DFT results

SrTi3O6 (P4/mmm); PBEsol; formation energy -2.78 eV per atom
PtPd2NiSi4 (Pm); PBE (remark: doubtful: it includes the strain energy of another functional's geometry); formation energy -0.52 eV per atom
CoPd3Cu2Sn6 (P-3m1); LDA; formation energy -0.34 eV per atom
SiO2 (C222_1); PBEsol (remark: doubtful: it includes the strain energy of another functional's geometry); formation energy -2.88 eV per atom [experiment: SiO2 (phase not stated): formation enthalpy -217.7 kcal/mol (298 K, crystalline)]
Sn4C3Ge (P3m1); rev-vdW-DF2; formation energy 0.75 eV per atom
In6P3AsSb2 (Pm); PBE (remark: doubtful: it includes the strain energy of another functional's geometry); formation energy -0.17 eV per atom
Ca2MoFeSi2 (P-4m2); SevenNet-0 (machine-learned potential); formation energy -0.42 eV per atom
Mg7HgSe6Te2 (Amm2); LDA; formation energy -1.01 eV per atom